Calculated properties

Formula & Space group & Case & Functional & Remark & Result \\
\hline
HfZrO4 & Pc & Mg on Hf's site next to Ti on Hf's site, an ordered alloy, in its lowest form at each charge & r2SCAN & the pair may not be bound; its two charges lie on unlike sites or axes; not checked against measurements & (2−/3−) level relative to the valence band maximum 3.68 eV; ∂(ε(-2/-3) − E$_{VBM}$)/∂P 24 meV/GPa; pressure coefficient of the (-2/-3) transition level relative to the conduction band, as depth below the CBM -11 meV/GPa \\
reaction IrCl(CO)3* → IrCl(CO)2* + CO* on Si-terminated IrSi(011) (axes b < a < c) precovered with 19.1 Ir per nm² & - & simulation cell of 1.57 nm² in the surface plane & r²SCAN+rVV10//rev-vdW-DF2 & the same calculation in rev-vdW-DF2 missed its lab check on clean surfaces' barriers; the clean surface's value is doubtful; the top lies below the separated reactants or products & ΔE$_{TS}$ relative to the clean surface (gas-phase reference for both) -0.48 eV \\